Within DFT-r2SCAN, Pt₆TiY (P4/mmm, #123) (+2.25% [110]/[001] shear strain) is found to have a calculated VBM–CBM gap of 0.00 eV.
MnO₆Sc₂Zr (R3, #146) was studied in DFT-HSE06, where its calculated VBM–CBM gap equals 4.29 eV.